Simulation summary

| Formula | Symmetry | System | Theory | Lattice constant a [Å] | b-axis lattice constant [Å] | Length of lattice vector c [Å] | Mean distance between the dopant and its 4 nearest neighbours [Å] | ΔV_atom/V_atom [%] |
|---|---|---|---|---|---|---|---|---|
| La3Ir4P4 | Immm | Pt substituting for Ir (4-fold site), 1 in 12 | DFT (r2SCAN) | 4.113 | 4.116 | 24.42 | 2.554 | 0.385 |